β-Si3N4, Va_N-Si_N pair, charge 0, on the N site with 3 Si at 1.73 Å and the N site with 3 Si at 1.73 to 1.74 Å, atom: N with 3 Si at 1.76 to 1.77 Å, 2.7 Å from the defect by r2SCAN ΔSCF (remark: such values missed their lab check) -> N 1s binding energy shift with respect to the corresponding site in the pristine bulk 0.23 eV, N 1s XPS chemical shift vs. the mean of all nitrogen sites in the defect-free crystal 0.34 eV, initial-state N 1s binding-energy shift with respect to the corresponding site in the pristine crystal 0.51 eV, final-state relaxation contribution to the N 1s BE shift from the perfect-lattice value at the same site -0.28 eV
dried amorphous SiO2, with strained, exposed Si and 1.4 free OH per nm², N atom (in C3H8N; bonded to 2 C, and to Si of the surface; accepting an H bond from O) of reacted Hf(NEtMe)4 (split into C6H16HfN2 (on O and Si) and 2 × C3H8N (on Si)), coverage 0.69 per nm² by r2SCAN ΔSCF on r2SCAN+rVV10 geometries (remark: not checked against measurements; one small patch, and a learned potential made the glass; the surface is metastable, as it has a lower form; other products may be lower) -> change in N 1s binding energy from its value for N bonded to 2 C and one Hf in tetrakis(ethylmethylamido)hafnium(IV) vapour 1.33 eV, N 1s core-level shift in the initial-state approximation, referenced to N bonded to 2 C and one Hf in the free Hf(NEtMe)4 molecule 1.55 eV, N 1s core-level shift (final-state part only) vs. N bonded to 2 C and Hf in gas-phase tetrakis(ethylmethylamino)hafnium -0.22 eV
hydroxylated (-111) face of monoclinic-phase ZrO2 bearing 4.5 bridging OH groups per square nanometer, N atom (bonded to 2 C and Si, and to Zr of the surface; one of 2 alike) of intact adsorbed SiMe2(NMe2)2, surface coverage 0.75 nm⁻² by r2SCAN ΔSCF on r2SCAN+rVV10 geometries (remark: not checked against measurements; a bond of the surface opens) -> ΔEb(N 1s) vs. N bound to 2 C and one Si in gaseous (CH3)2Si[N(CH3)2]2 0.22 eV, ΔBE_initial(N 1s) vs. N bonded to 2 C and Si in SiMe2(NMe2)2(g) 1.56 eV, N 1s final-state shift referenced to N bonded to 2 C and Si in the free Me2Si(NMe2)2 molecule -1.34 eV
Si2N2O [Cmc21], N_O defect, charge -1, atom: N with 2 Si at 1.62 Å, part of the defect by PBEsol ΔSCF on r2SCAN geometries (remark: such values missed their lab check) -> change in nitrogen 1s binding energy from its perfect-crystal value -3.27 eV
bare Mo(110) surface, N atom (bonded to H and 2 Si, and to Mo of the surface) of intact adsorbed SiMe3(NHSiMe3), surface coverage 0.89 nm⁻² by RPBE ΔSCF on r2SCAN+rVV10 geometries (remark: not checked against measurements) -> core-level N 1s binding-energy shift (relative to N bonded to H and 2 Si in gaseous SiMe3(NHSiMe3), after adding the adsorbate-free surface's work function) -0.12 eV
InGaZnO4 [P2/m], H_i-N_O pair, Ga and Zn ordered in rows, charge 0, on the O site with 2 Ga at 1.90 Å and 2 Zn at 1.99 to 2.34 Å, atom: N with 1 H at 1.02 Å, 2 Ga at 1.92 Å and 1 Zn at 2.01 Å, part of the defect by HSE06 ΔSCF on r2SCAN geometries (remark: such values missed their lab check) -> N 1s binding energy minus that of nitrogen substituting for oxygen in charge state -1 1.71 eV
BN [F-43m], O on N's site next to a vacancy of B, charge -2, atom: N with 3 B at 1.46 to 1.47 Å, 1.7 Å from the defect by r2SCAN ΔSCF (remark: such values missed their lab check) -> change in nitrogen 1s binding energy from its perfect-crystal value -3.63 eV, N 1s initial-state CLS vs. defect-free bulk -3.85 eV, final-state contribution to the N 1s core-level shift relative to the perfect crystal 0.22 eV
hydroxylated α-Al2O3(0001), with 15.3 bridging OH per nm², N atom (bonded to 2 C and Zr) of intact adsorbed Zr(NMe2)4, coverage 0.73 per nm² by r2SCAN ΔSCF on r2SCAN+rVV10 geometries (remark: not checked against measurements) -> N 1s core-level shift relative to N bonded to 2 C and Zr in gas-phase Zr(NMe2)4 -1.35 eV, initial-state contribution to the N 1s core-level shift relative to N bonded to 2 C and Zr in gas-phase Zr(NMe2)4 -0.62 eV, final-state (screening) part of the N 1s shift (relative to N bonded to 2 C and Zr in gaseous Zr(NMe2)4) -0.73 eV
monoclinic ZrO2(010) between TiN(001) electrodes with 5.5 more O per nm², N atom (bonded to 5 Ti at 2.03 to 2.27 Å; 3.1 Å from the defect's centre; in the electrode's outer plane) at interstitial O (1.8 Å into the monoclinic ZrO2(010) from the electrode's outer plane) in a stack by PBEsol ΔSCF on r2SCAN geometries (remark: atoms' shifts narrowly missed their lab check; one small model of the interface; includes a wider rearrangement of the stack) -> N 1s core-level shift relative to the same atom in the defect-free structure -0.17 eV, initial-state term of ΔEB(N 1s) relative to the same atom in the defect-free model -0.21 eV, final-state (screening) contribution to the N 1s binding energy shift relative to the same atom in the defect-free structure 0.04 eV
clean anatase TiO2(101) surface, N atom (in C2H6N; bonded to 2 C, and to Ti of the surface) of the adsorbed product of the step SiMe3(NMe2) → SiMe3* + NMe2*, surface coverage 0.86 nm⁻² by PBEsol ΔSCF on r2SCAN+rVV10 geometries (remark: not checked against measurements; the product may have lower forms) -> N 1s CLS (reference: N bonded to 2 C and 1 Si in gaseous TMSDMA) -0.66 eV
bare Si(100), with buckled dimers (p(2×2)), N atom (in C6H18N3Sn; bonded to 2 C and Sn, and to Si of the surface; one of 2 alike) of reacted Sn(NMe2)4 (split into C6H18N3Sn (on Si) and C2H6N (on Si)), coverage 0.85 per nm² by r2SCAN ΔSCF on r2SCAN+rVV10 geometries (remark: not checked against measurements; other products may be lower) -> N 1s binding energy shift with respect to N bound to 2 C and one Sn in gas-phase TDMASn 0.96 eV, initial-state N 1s binding-energy shift vs. N bound to 2 C and Sn in gas-phase TDMASn 2.75 eV, final-state (screening) part of the N 1s shift (relative to N bonded to 2 C and Sn in gaseous Sn(NMe2)4) -1.79 eV
wurtzite AlN [P63mc], Ge on Al's site next to interstitial N, charge -2, atom: N with 1 Ge at 1.76 Å and 4 Al at 2.03 to 2.09 Å, part of the defect by HSE06 ΔSCF on r2SCAN geometries (remark: such values missed their lab check) -> change in nitrogen 1s binding energy from its perfect-crystal value -2.41 eV